Within HSE06 on r2SCAN geometries, an O atom (bonded to 2 In and 2 Zn; 3.99 Å from the defect) at interstitial H (charge -1; as a hydroxyl; nearest metals Ga at 2.4 Å, In at 2.5 Å, Ga at 2.5 Å, Zn at 2.6 Å and Zn at 2.6 Å) in amorphous InGaZnO_x (In/Ga/Zn molar ratio 5/1/6) (remark: such values missed their lab check; a learned potential made the glass; it may ionize in a larger cell; metals trap two of the electrons, and in HSE06 such forms are almost never as stable as charge +1; includes a lasting rearrangement of the glass) is found to have a ¹⁷O quadrupolar coupling constant C_Q of 3.76 MHz.

Within r2SCAN+rVV10, the band of the bend of CH bonded to two C and Ru (mixed with the C-C stretch of CH bonded to two C and Ru; the 4th highest in wavenumber of 5 such; 2 modes per cell) at the reacting site before the step O-Ru(C5H5)* + HCOOH → O-Ru(O2CH)* + CpH (earlier: RuCp2 binds at O-H and loses Cp as CpH) on hydroxylated α-cristobalite SiO2(101) (single silanols, 4.9 OH/nm²) (in-plane cell area of 1.6 nm²) is found to have a weight of the assigned motion in the band of 41 %.

An O atom (bonded to 1 In and 2 Ga; 3.09 Å from the defect) at an O vacancy with one H 2.9 Å away (charge -1; as H on metal; the missing O was bonded to 4 Ga; the metals nearest to the vacant site are Ga at 1.4 Å, Ga at 1.5 Å, Ga at 2.4 Å, Ga at 3.5 Å and Ga at 3.8 Å) in amorphous In-Ga oxide (In:Ga = 1:5) was studied in r2SCAN (remark: not checked against measurements; a learned potential made the glass; metals trap two of the electrons, and in HSE06 such forms are almost never as stable as charge +1; without the cell's charged background, about 0.2 eV higher per unit of positive charge; with the core hole its sign may differ), where its initial-state contribution to the O 1s binding energy shift from the average over O atoms in the defect-free film equals 0.07 eV and its initial-state O 1s core-level shift (CLS) from the same atom's binding energy in the pristine structure equals -0.22 eV.

Within PBEsol ΔSCF on r2SCAN+rVV10 geometries, a C atom (bonded to H and 2 C, and to W of the surface; one of 2 alike) of intact adsorbed (benzene)(1,3-cyclohexadiene)ruthenium on bare W(110) slab (adsorption density 0.88 nm⁻²) (remark: its lab check passed, but had no case like this; partly dissociated, with a bond stretched by over 18%) is found to have a C 1s core-level binding energy relative to EF (calibrated against one experimental peak) of 283.82 eV.

B on Si's site next to C on N's site in beta-Si3N4 [P63/m] (on the N site with 3 Si neighbours at a mean 1.73 Å, net spin 0 μB at charge 0 and 1 μB at charge -1) was studied in HSE06 (remark: such values missed their lab check), where its structural relaxation energy of the q = 0 state from the atomic positions of the q = -1 state equals 0.89 eV, its Huang–Rhys factor in charge state 0, starting from the geometry of charge state -1 equals 14, its effective mode energy in charge state 0, one-dimensional 0/-1 configuration coordinate equals 56 meV, its structural relaxation energy of the q = -1 state from the atomic positions of the q = 0 state equals 3.46 eV, its Huang–Rhys factor in charge state -1, starting from the geometry of charge state 0 equals 71 and its effective mode energy in charge state -1, one-dimensional 0/-1 configuration coordinate equals 47 meV.

The reaction Sc* + F* + HI(g) → ScI* + HF(g) at a top Sc atom (originally bonded to 6 F) on six-coordinated surface site of ScF3(100) (surface area of 1.62 nm² per cell) was studied in RPBE//r2SCAN+rVV10 (remark: not checked against measurements), where its ligand uptake energy (negative = exothermic) equals 0.94 eV.

Within TASK, a C vacancy with added 2 H near the interface of SiO2 on the polar faces of 4H-SiC (3.8 Å deep in 4H-SiC, interface 1, Si-face (0001) 4H-SiC/SiO2) (remark: one site in one model; shallow levels aren't counted) is found to have a stable charge state at the VBM of 4H-SiC of 2 e and a defect charge state with the Fermi level at the conduction band edge of 4H-SiC of -2 e.

Within r2SCAN+rVV10 on rescaled rev-vdW-DF2 geometries, N diffusion into the Sc-terminated ScSi(010) surface (axes c < a < b, the most weakly bound atom of an adsorbed layer of 10.3 N atoms/nm² (6 per cell), with the others left on the surface, from its most stable site up to 2.15 Å deep to that 2.15 to 4.3 Å deep) (remark: not checked against measurements) is found to have an overall energy barrier without zero-point correction of 1.54 eV.

Within r2SCAN, a-In-Zn-O (In:Zn = 1:5) containing an Cl_i defect (averaged over sites, Fermi level at EC, chemical potential from ½Cl2) (remark: a learned potential made the glass; not checked against measurements) is found to have an E_f (q = -1) of -0.75 eV.

The recoil ejection of HfS from the surface of rearranged form of bare monoclinic HfO2(001), then modified (O replaced by S: 0.9 per nm²) (kick along the outward normal to the group HfS as a whole with ligands that it shared with its neighbours, which has 5 Hf-O and 2 S-Hf bonds to the surface and whose Hf lies 0.88 Å below the highest atom, 1.06 nm² cell at 0 K, one trajectory after a recoil of 21.61 eV, the departing fragment being the kicked atoms with any ligands that hung on them, less any that have broken away) was studied in r2SCAN molecular dynamics, where its kinetic energy associated with the fragment's normal velocity at 118.75 fs equals 2.44 eV, its kinetic energy associated with the fragment's normal velocity at 155.43 fs equals 1.52 eV, its kinetic energy associated with the fragment's normal velocity at 198.06 fs equals 1.46 eV and its kinetic energy associated with the fragment's normal velocity at 242.65 fs equals 1.59 eV.

An O atom (bonded to C, and to La of the surface; accepting an H bond from O) of intact adsorbed acetylacetone (enol) on clean hexagonal La2O3(0001) (adsorption density 0.83 nm⁻²) was studied in r2SCAN ΔSCF on r2SCAN+rVV10 geometries (remark: its lab check passed, but had no case like this; the substrate's O line converged slowly; at best metastable, as a reacted form is lower; a little less sure, as it converged slowly), where its O 1s BE shift from the substrate signal equals 2.25 eV and its final-state (screening) contribution to the O 1s binding energy shift from the substrate line equals 1.14 eV.

Within HSE06 on r2SCAN geometries, Ni_Ge at the perfect screw dislocation in Ge (germanium) [Fd-3m, #227] (Burgers vector 1/2⟨110⟩, line along ⟨110⟩, core structure: glide set, reconstructed with a double period, one defect per 16.1 Å of line) (remark: the same calculation in r2SCAN missed its lab check in Si; an electronic state is unsure) is found to have a binding energy to the dislocation (positive = attractive) at a Fermi level 0.17 eV above the VBM of 1.22 eV and a binding energy to the dislocation (positive = attractive) at a Fermi level 0.42 eV above the VBM of 1.07 eV.